Computed values

* KRbGd2Se2S2 in No. 6, (2+2) SL: HSE06 largest single-site spin moment (m_max) 7.021 μ_B